Calculated properties

| formula | symmetry | case | method | result |
|---|---|---|---|---|
| YIn4N5 | I4/m | on the lattice of YSc4N5 | PBEsol | mh* (harmonic average over directions) 0.529 m0 |
| N2SnZn | P-6m2 | - | LDA | heat of formation 0.52 eV/atom |